{"formula": "the reaction Mo(CO)6* → Mo(CO)5* + CO* on Si-terminated Mo3Si(110)", "xc": "rev-vdW-DF2", "breaking Mo-C bond distance at the TS [Å]": 2.46, "magnitude of the imaginary vibrational wavenumber at the saddle point, slab kept rigid [cm⁻¹]": 169, "net QTAIM charge on the adsorbate in the transition state [e]": -0.79, "zero-point energy contribution to the forward activation barrier [eV]": -0.08}
{"formula": "the reaction Mo(CH2CHCHCH)* → Mo* + CH2CHCHCH* on Mo(110)", "xc": "rev-vdW-DF2", "breaking Mo-C bond distance at the TS [Å]": 3.37, "magnitude of the imaginary vibrational wavenumber at the saddle point, slab kept rigid [cm⁻¹]": 59, "net QTAIM charge on the adsorbate in the transition state [e]": -1.33, "zero-point energy contribution to the forward activation barrier [eV]": 0.05}